formula	symmetry	theory	average volume per atom [Å^3/atom]
ScTaGa	P4/nmm	GGA-PBEsol	18.9